Computed values

According to HLE17, strontium hexafluoroplumbate(IV) (space group #225) has a theoretical band gap of 4.41 eV.
According to HSE, WRu2In (space group #123) has a theoretical band gap of 0.00 eV.
According to evGW0@r2SCAN, ordered Cd0.5Zn0.5S0.75Se0.25 (space group #160) has a theoretical band gap of 2.43 eV.
At the HSE level, K2NbSbO6 (space group #225) (at the lattice parameters of K2NbBiO6) shows a theoretical band gap of 3.04 eV.
At the r²SCAN level, MgS2 (space group Pa-3) (+2% biaxial strain in the (001) plane) shows a theoretical band gap of 2.75 eV.
At the LDA level, ordered Mg0.5Zn0.5BeSe2 (space group #111) shows a theoretical band gap of 2.27 eV.
According to LC-ωPBE, BeZnSi2Sb4 (space group #82) has a theoretical band gap of 5.08 eV.
According to r2SCANh, Al2NP (space group Pmn21) (+1% biaxial strain in the (001) plane) has a theoretical band gap of 1.19 eV.
At the HSE level, ordered Sn0.5Ge0.5 (space group #51) (under an applied pressure of 6 GPa) shows a theoretical band gap of 0.00 eV.
According to r²SCAN, 1T-palladium diselenide ([0001]–[1-100] shear strain: +0.75%) has a theoretical band gap of 0.00 eV. As measured, unstrained PdSe2 (distorted pyrite-type orthorhombic, Pbca) has a band gap of 0.4 eV.
According to LDA, In4NPAs2 (space group #156) (+1.5% (10-10) biaxial strain) has a theoretical band gap of 0.00 eV.
According to r²SCAN, FeCoNi2 (space group #123) (+1% (001) biaxial strain) has a theoretical band gap of 0.00 eV.
At the HSEsol level, Ba2ScO3F (space group #129) (uniaxial [001] strain of -0.8%) shows a theoretical band gap of 5.03 eV.
At the HSE level, SrCaPt3Zn (space group R3m) shows a theoretical band gap of 0.00 eV.
According to LDA+SOC, NaCaP (space group #189) has a theoretical band gap of 1.21 eV.
According to HSE, CaScS2 (space group #194) (at the lattice parameters of CaYS2) has a theoretical band gap of 0.00 eV.